DFT results

LAK on r2SCAN geometries gives an In atom (bonded to 5 O at 2.04 to 2.24 Å) (the lower in coupling of 2 such) in a-InGaZnO4 obtained at a quenching rate of 270 K ps⁻¹ (defect-free, quenched sample 3) (remark: such values missed their lab check, which had only other elements; a learned potential made the glass) a C_Q (e²qQ/h) of ¹¹⁵In of -231 MHz.